Calculated properties

formula & space group & system & functional & result \\
\hline
RbAg$_2$AuS$_2$ & C2/m, no. 12 & +0.8% biaxial strain in the (010) plane & DFT (r2SCAN) & longest Rb–neighbour distance in the first coordination sphere 4.192 Å \\
KRbTl$_2$O$_2$ & Cm, no. 8 & -1.6% biaxial strain in the (010) plane & DFT (r2SCAN) & longest Rb–neighbour distance in the first coordination sphere 2.802 Å; (010) out-of-plane strain 0.849 % \\
Rb$_2$CuAgZn$_2$Se$_4$ & C2/m, no. 12 & -2.4% uniaxial strain along [100] & DFT (r2SCAN) & longest Rb–neighbour distance in the first coordination sphere 4.506 Å; average Poisson strain 0.721 % \\
Rb$_2$TeS$_2$ & Cmc2$_1$, no. 36 & +3% biaxial strain in the (001) plane & DFT (r2SCAN) & longest Rb–neighbour distance in the first coordination sphere 4.101 Å; (001) out-of-plane strain -1.433 % \\